DFT results

gaseous Sc(NEtMe)2(OH), name: bis(ethylmethylamido)(hydroxo)scandium by ωB97M-V//ωB97X-D3(BJ) → Sc 4s share of the extra electron's orbital in the relaxed anion 36 %, Sc 3d share of the extra electron's orbital in the relaxed anion 31 %, share of the extra electron's orbital in the relaxed anion that lies outside the free atoms' occupied shells 28 %, root-mean-square radius of the extra electron's orbital in the relaxed anion 2.6 Å